Calculated properties

According to r²SCAN, Na2TlCdF8 (Pmmm) has an average Bader volume of Na of 7.8 Å³, an average Bader volume of Tl of 14.1 Å³, an average Bader volume of Cd of 13.1 Å³ and an average Bader volume of F of 13.8 Å³.
At the r2SCAN+rVV10 level, RbTlCuCl5 (C2/c) shows a nearest-neighbour bond length d(Cu–Cl) of 2.26 angstrom, a nearest-neighbour bond length d(Tl–Cl) of 2.61 angstrom and a nearest-neighbour bond length d(Rb–Cl) of 3.19 angstrom.
At the r²SCAN level, Y2Ru2Zn (Immm) shows a V_zz at the Y nucleus of -6.47 ×10²¹ V/m², an asymmetry parameter of the electric field gradient at Y of 0.69, a V_zz at the Ru nucleus of 4.09 ×10²¹ V/m², an asymmetry parameter of the electric field gradient at Ru of 0.76, a modulus of the ruthenium nuclear quadrupole coupling e²Qq/h of 45.5 MHz and a highest-frequency Ru NQR line of 12.5 MHz.
At the r2SCAN+U shifted to the HSE06 gap level, MnHfTiO6 (P4_2nm) shows a calculated offset of the absorption onset above the band gap of 0.65 eV, an energy at which direct absorption first reaches 10 per micrometre of 3.48 eV, a coefficient of direct absorption for 589 nm light of 0.00 per μm and an ideal solar cell efficiency for a 0.5 μm thick absorber with direct absorption only of 3.3 %.
At the r2SCAN+rVV10 level, Ba2PdSe (Cmcm) shows a formation energy from the elements of -1.4 eV per atom.
According to r²SCAN, Zr3NbAl2C2 (P3m1) has a Zr 4d PDOS per atom integrated over occupied states of 2.9, a DOS-weighted average of E − E_F over occupied Zr 4d states of -2.36 eV, a Nb 4d PDOS per atom integrated over occupied states of 4.1, a DOS-weighted average of E − E_F over occupied Nb 4d states of -2.73 eV, an Al 3p PDOS per atom integrated over occupied states of 2.2 and a DOS-weighted average of E − E_F over occupied Al 3p states of -2.13 eV.
According to r2SCAN+rVV10, Cr2ZrTe4 (C2/m) has a Cr 3d partial density of states at the Fermi level per eV per Cr atom of 0.41, a Zr 4d partial density of states at the Fermi level per eV per Zr atom of 0.89, a Te 5s partial density of states at the Fermi level per eV per Te atom of 0.017 and a Te 5p partial density of states at the Fermi level per eV per Te atom of 0.17.
At the r2SCAN+rVV10 level, La8SiBi5 (I-4) shows a Fermi-level density of states of 0.81 per eV per atom.
According to r2SCAN shifted to the HSE06 gap with spin–orbit coupling, Fr4AtBr3 (Cmmm) has an energy at which direct absorption first reaches 1 per micrometre of 3.68 eV, a calculated offset of the absorption onset above the band gap of 0.21 eV, an energy at which direct absorption first reaches 10 per micrometre of 4.84 eV, a coefficient of direct absorption for 589 nm light of 0.00 per μm and an ideal solar cell efficiency for a 0.5 μm thick absorber with direct absorption only of 0.8 %.
At the r²SCAN level, Li2Cu2ZrS4 (C2/m) shows a m*_h,b of 0.39 m0, a m_h* (8° from a) of 2.0 m0 and a hole effective mass at 8° from the normal to the ab plane of 12 m0.
At the r2SCAN+U level, HoCrTeO6 (P-31c) shows a mean local plus induced spin moment per Cr atom of 3 Bohr magnetons.
According to r²SCAN, Sr(NO2)2·H2O (P2_1) has a shear modulus G of 16.8 GPa, an E of 43.6 GPa, a ν of 0.30, a ρ of 2.65 g/cm^3, a hydrostatic bulk modulus of 35.8 GPa and a universal anisotropy factor A_U of 0.40. As measured, Sr(NO2)2(H2O) (phase not stated) has a density of 2.408 g/cm³ (273 K).
At the r²SCAN level, Ir-193 Mossbauer data on Y3MgIr8 (R3m) shows an average isomer shift relative to Ir metal of 1.04 mm/s.
According to r²SCAN, V3SiS6 (P6_3/mcm) has a nearest-neighbour bond length d(Si–S) of 2.36 angstrom and a nearest-neighbour bond length d(V–S) of 2.36 angstrom.
According to r²SCAN, Ta3Co3C (Fd-3m) has a ρ of 13.4 g/cm^3.
According to r2SCAN+U, Sr2MnRhO6 (I4/m) has a λ at the reflectance dip of 490 nm and a minimum reflectance of the dip of 21 %.